Computed values

pristine p(2×2)-reconstructed Ge(100) with buckled dimers, S atom (bonded to 2 C) of intact adsorbed thiophene, coverage = 0.78/nm2 / HSE06 ΔSCF on r²SCAN+rVV10 geometries (remark: not checked against measurements; less sure, as electrons probably drifted into a level that the hole pulls down) / core-level S 2p3/2 binding-energy shift (relative to S bonded to 2 C in gaseous thiophene) -2.41 eV